| crystal | space group | system | theory | remark | result |
|---|---|---|---|---|---|
| 4H-SiC | No. 186 | point defect $\mathrm{Ru_{Si}}$, Wyckoff 2b site, 4-fold coordinated by C, mean neighbour distance 1.89 Å | G0W0 from r²SCAN + r²SCAN relaxation energies | less sure for a partly filled d or f shell; the host's gap may be too narrow; not converged with the cell's size; not checked against measurements | (+/0) level relative to the valence band maximum 0.97 eV; acceptor ionization energy (0/−) 2.87 eV |
| Ge (Fd-3m) with Bi on 3.12% of the Ge sites (1.4×10²¹ cm⁻³) | - | periodic array of neutral dopants, at the undoped r2SCAN lattice, no spin-orbit coupling, conduction band edge taken at L | LAK on r²SCAN geometries | the same calculation in HSE06 missed its lab check | computed E$_{g}$(charged) − E$_{g}$(neutral) for the undoped host with as many extra electrons in jellium -0.013 eV |
| one Au adatom at the A step of Co(0001), the step with a square microfacet | - | - | transition-state theory on RPBE | the same calculation in r2SCAN+rVV10 missed its lab check on barriers | interlayer mass-transport rate per path, hopping mechanism, downward, at 25 °C 5.4e+06 s⁻¹; interlayer mass-transport rate per path, hopping mechanism, downward, at 100 °C 6.2e+07 s⁻¹; interlayer mass-transport rate per path, hopping mechanism, downward, at 250 °C 1e+09 s⁻¹; interlayer mass-transport rate per path, hopping mechanism, downward, at 400 °C 4.7e+09 s⁻¹ |
| Al2O3 on Al0.25Ga0.75N(0001) | - | Ga atom (bonded to 1 H at 1.54 Å and 3 N at 1.97 to 1.98 Å; 0.9 Å into the Al0.25Ga0.75N from the interface at the Ga face (0001) of Al0.25Ga0.75N) in a stack | r²SCAN ΔSCF on HSE06 geometries | atoms' shifts narrowly missed their lab check; one small model of the interface; the glass has partly ordered | Ga 2p chemical shift from the average binding energy in the bulk-like region of the Al$_{0.25}$Ga$_{0.75}$N -0.19 eV |
| GaN | - | point defect $\mathrm{F_{N}}$, defect charge of +2 | r2SCAN | such values missed their lab check | initial-state N 1s BE shift vs. the perfect crystal (avg. of 12 atoms, 3.2 Å from defect center) 0.95 eV |
| InP | No. 216 | embedded four-layer slab with hexagonal stacking on (111), two interfaces together, periodic repeat of 55 Å | HSE06 on r²SCAN geometries | not checked against measurements; a shift away from the gap comes only from the repetition | computed decrease in band gap 0.000 eV; valence-band offset relative to the perfect crystal (positive when the edge is higher) 0.021 eV; conduction band minimum relative to that of the pristine bulk 0.021 eV |
| OH-covered monoclinic HfO$_{2}$($\bar{1}$11) (2.3 terminal OH nm⁻², 2.3 bridging OH nm⁻²) | - | band of the O-H stretch of hydrogen-bonded OH bonded to two Hf (the lower in wavenumber of 2 such; one mode per cell) at the reacting site after the step O-H* + MoO2Cl2 → O-MoO2Cl* + HCl, A$_{cell}$ = 1.3 nm² | r²SCAN+rVV10 | the product may have lower forms | avg. bond length (stretching bonds) 0.990 angstrom; bond-projected interatomic force constant in Cartesian coordinates 36.6 eV/Å²; hydrogen-bonding distance r(H···O) 1.78 angstrom |
| Si$_{0.5}$Ge$_{0.5}$(100)-(2×1) with the dangling bond of each dimer atom saturated by one Cl | - | reaction Cl* + Si2H6 → SiH3* + SiH3Cl, 1.22 nm² slab cell, gas phase at 10 Pa | transition-state theory on rev-vdW-DF2//r²SCAN+rVV10 | this method missed its lab check on sticking probabilities; a lower, reacted state exists; one random arrangement of the alloy; with estimated vibrations | decadic logarithm of the rate coefficient in s⁻¹ for reaction out of the adsorbed state at 250 °C -4.4 |
| the reaction CH2CC* → CHCC* + H* on Ni/Si-terminated NiSi(111) | - | - | harmonic transition-state theory on optB88-vdW//rev-vdW-DF2 | the same calculation in rev-vdW-DF2 missed its lab check on barriers | 200 °C forward rate constant, log10(k/s⁻¹) 5.0; 300 °C forward rate constant, log10(k/s⁻¹) 6.4; 400 °C forward rate constant, log10(k/s⁻¹) 7.4; log10 of the backward rate constant in site⁻¹ s⁻¹ at 300 °C and unit coverages 3.1 |
| reaction of the F⁻ ion with Si(SiH$_{3}$)$_{3}$-H (a cluster model of Si) in water that breaks the Si-H bond | - | adduct-free direct pathway, 1 M etchant, 3 added explicit waters | LC-ωPBE-D3(BJ)/SMD//B3LYP-D4 | this method missed its lab check | ΔG‡ at 25 °C (maximum rise in G from the reactants or any prior minimum) 137.1 kJ/mol; log10 of the Eyring rate constant per bond (s⁻¹) at 25 °C and 1 M etchant -11.2 |
| gas-phase reaction SeCl(NEtMe) → SeCl + NEtMe | - | - | PBE0-D3(BJ) | not checked against measurements | bond dissociation enthalpy, ΔH_298 224.0 kJ/mol; ΔS$_{rxn}$ at 298 K and 1 bar 171 J/(mol K) |
| the reaction Ru(EtCp)2(g) + [Al(CH3)2Cl]2(g) → RuAl(s) + Al(CH3)Cl2(g) + 2.12 cyclo[C(CHCH3)CHCHCHCH](g) + 7/10 H2(g) + 2.16 CH4(g) | - | - | ωB97M(2) with measured sublimation enthalpies and rev-vdW-DF2's formation energy of the solid | the same calculation in ωB97M-V missed its lab check | heat of reaction at 298 K (ΔH) 2.68 eV |
| short-circuited Pt(111)/wurtzite Al$_{0.67}$Sc$_{0.33}$N(0001)/Pt(111) capacitor | - | thickness 10 cation planes, cation-ordered alloy (zigzag chains of the less abundant cation), fcc-Pt strained in plane to the ferroelectric, atomically sharp interfaces, monodomain | r²SCAN+rVV10 | not checked against measurements | minimum principal strain of the electrode matched to the film (tensile positive) 1.3 %; maximum principal strain of the electrode matched to the film (tensile positive) 1.8 % |
| the gas-phase reaction WF3(OH)3 → WF2(OH)3 + F | - | - | ωB97M-V//PBE0-D3(BJ) | - | bond dissociation enthalpy, ΔH_298 446.1 kJ/mol; reaction Gibbs free energy at 298 K and 1 bar 400 kJ/mol; reaction Gibbs free energy at 500 K and 1 bar 369 kJ/mol; reaction Gibbs free energy at 700 K and 1 bar 339 kJ/mol |
| MoOI$_{3}$ adsorbed on Si-terminated t-MoSi$_{2}$(112) | - | - | RPBE//rev-vdW-DF2 | the same calculation in rev-vdW-DF2 missed its lab check; some starts fell apart, so it may be short-lived | E$_{ads}$ (negative if bound) -2.19 eV; formation energy taking Mo(s), HI(g), H$_{2}$O(g) and H$_{2}$(g) as the reference states -3.16 eV |
| α-quartz SiO$_{2}$ | - | $\mathrm{As_{Si}}$–$\mathrm{H_{i}}$ pair, net magnetization 0 μB (q = +2), 1 μB (q = +1) | HISS + one-dimensional multiphonon theory with HSE06 coupling | it has rearranged away from the named sites; one charge is never the lowest (negative U); the pair isn't bound at some charges; one vibration describes it poorly; other routes probably dominate; depends on where the coupling is taken; such values missed their lab check badly, and real capture can be far faster | electron-capture cross section of the +2 charge state at 300 K, direct multiphonon process 1.9e-18 cm² |